Computed values

Formula	System	Theory	Remark	Result
α-cristobalite SiO2(101) with 4.9 single silanols per nm²	surface O atom (bonded to Si, and to Ge of the adsorbate; 0.1 Å above the adsorbate-free surface's top heavy atom) beside the adsorbed product of the step O-Ge(OEt)3* + Sb(SiMe3)3 → O-Ge(OEt)2(Sb(SiMe3)2)* + SiMe3(OEt) (earlier: Ge(OEt)4 binds at O-H and loses OEt as EtOH), coverage 0.61 per nm²	PBEsol ΔSCF on r2SCAN+rVV10 geometries	its lab check passed, but had no case like this; the product may have lower forms; less sure, as electrons probably drifted into a level that the hole pulls down	O 1s binding energy (referenced to the vacuum level of the adsorbate-free surface, calibrated to one measured line) 537.26 eV; O 1s binding energy shift relative to the substrate peak -0.68 eV
bare m-HfO2(001) surface	surface O atom (bonded to 2 Hf; 0.2 Å below the adsorbate-free surface's top heavy atom) beside reacted SiCl4 (split into Cl3Si (on Hf and O) and Cl (on Hf)), surface concentration Γ = 0.95 nm⁻²	r2SCAN ΔSCF on r2SCAN+rVV10 geometries	its lab check passed, but had no case like this; the surface is metastable, as it has a lower form; includes a rearrangement of the slab; other products may be lower	O 1s binding energy (referenced to the vacuum level of the adsorbate-free surface, calibrated to one measured line) 535.02 eV; O 1s binding energy shift relative to the substrate peak -1.03 eV; initial-state contribution to the O 1s core-level shift relative to the substrate peak -1.03 eV; ΔBE_final(O 1s) vs. substrate peak 0.00 eV